formula; system; method; remark; spin-up minus spin-down s-electron count in the atomic PAW sphere [electrons]; l = 1 projected spin population in the atom's PAW augmentation sphere [electrons]; d contribution to the atomic spin moment inside the PAW sphere [electrons]
amorphous InGaZnO₄ quenched at 270 K/ps; "In atom (neighbours O at 2.09, 2.11, 2.11, 2.14 and 2.21 Å; nearest metal Ga at 3.12 Å; 4.6 Å from the defect) at an O vacancy holding one H (charge 0; as H on metal; the missing O was bonded to 2 In and 1 Ga; nearest metals Ga at 1.9 Å, In at 2.3 Å, Zn at 2.7 Å, In at 2.7 Å and In at 3.6 Å)"; LAK on r²SCAN geometries; "a learned potential made the glass; it may ionize in a larger cell; this form is never the stable one in HSE06"; 0.004; 0.001; 0.000